First-principles data

| Crystal | System | Theory | Remark | ¹⁷O C_Q [MHz] |
|---|---|---|---|---|
| low-density non-crystalline InGaZnO4 (mass density 4.75 g/cm³) | O atom (bonded to 2 Ga and 1 Zn; 3.91 Å from the defect) at an O vacancy holding one H (charge -1; as H on metal; the missing O was bonded to 1 Ga and 3 Zn; nearest metals Ga at 1.7 Å, Zn at 1.8 Å, Zn at 2.1 Å, Ga at 3.7 Å and In at 3.7 Å) | LAK on r2SCAN geometries | such values missed their lab check; a learned potential made the glass; it may ionize in a larger cell; metals trap two of the electrons, and in HSE06 such forms are almost never as stable as charge +1 | -3.90 |